Q: What does GGA-PBEsol give for Ga2CuZnEu in No. 24?
A: The enthalpy of formation is -0.41 eV atom⁻¹.

Q: What does r2SCAN meta-GGA give for the (10-10) ZnMn2C surface in No. 194 (4.9 Å film) (remark: doubtful)?
A: The electron spin polarization in an energy window around EF is -45.39 %.

Task: estimate the MACE-MPA-0 (machine-learned potential) result for a Se-for-O substitution (Se_O) (next to 2 Ca and 3 Ti) in Ti2CaO4 in No. 63 (1 in 24).
Answer: substitution energy E_sub 6.02 eV

Q: What does GGA-PBEsol give for the (11-20) surface of LaGa2Ge2 in P-3m1 (4.4 Å film)?
A: The workfunction is 3.86 eV.

Q: What does GGA-PBEsol give for Cu4Zn2Si2TeSe7 in P1?
A: The cell volume per atom is 21.4 A^3/atom.

Task: estimate the HSE06 hybrid DFT result for a neutral Sc-on-In antisite defect (Sc_In) (10-fold site) in In4Co2Sc3 in No. 174 (27-atom cell).
Answer: DOS within ~0.4 eV of EF 0.330 states/eV per atom, electron spin polarization in an energy window around EF 0.68 %, M_tot per cell 2.832 μB and largest on-site spin moment 1.583 μB

Task: estimate the GGA-PBEsol result for the (11-20) GaIrCaBa surface in No. 160 (6.5 Å film).
Answer: calculated Eg 0.00 eV

Q: What does HSE06 hybrid DFT give for a Sn-for-Ge substitution (Sn_Ge) in GeCu2O4 in No. 15 (1 in 4) (remark: doubtful: it includes the strain energy of another functional's geometry)?
A: The substitution energy E_sub is 0.89 eV.

Task: estimate the PET-MAD-S 1.6 (machine-learned potential) result for a neutral Ta-on-Zn antisite defect (Ta_Zn) in ZnMoTa2 in No. 123 (32-atom cell, from the pure elements).
Answer: formation energy 0.29 eV

Task: estimate the GGA-PBEsol result for the (110) InPdPtSc surface in No. 216 (6.9 Å film).
Answer: DOS within ~0.2 eV of EF 0.551 states/eV per atom

Q: What does DFT-LDA give for a two-dimensional structure of HgSnSe2 in No. 160 (1 layer) (remark: doubtful: it includes the strain energy of another functional's geometry)?
A: The enthalpy of formation is -0.10 eV atom⁻¹.

Task: estimate the GGA-PBEsol result for InPd2Ce2 in No. 127.
Answer: lattice constant a 7.679 angstrom and cell parameter along the c axis 3.764 angstrom

Q: What does DFT-LDA give for Sr6Se2Te3S in No. 8 (remark: doubtful: it includes the strain energy of another functional's geometry)?
A: The Sr3SeTe2–Sr3SeS2 mixing energy (P-3m1 endmembers as reference) is 18.59 meV per atom.

Q: What does r2SCAN+SOC give for the (010) Ga2Ba3Ge2 surface in No. 71 (12.4 Å film)?
A: The workfunction is 3.24 eV.

Task: estimate the HSE06 hybrid DFT result for the (101) ZrCu2F8 surface in No. 97 (14.1 Å film).
Answer: E_vac − E_CBM 5.66 eV

Task: estimate the DD-RSH-CAM result for AlGaCu2S2Se2 in No. 5.
Answer: calculated max. energy gap near EF 2.739 eV and calculated E_LUMO − E_HOMO 2.739 eV